DFT results

* rock salt HgSe (space group Fm-3m, cubic): HSE06 hybrid DFT theoretical band-gap energy 0.00 eV [measured: HgSe (F-43m): band gap = 0.0 eV (zero-gap material)]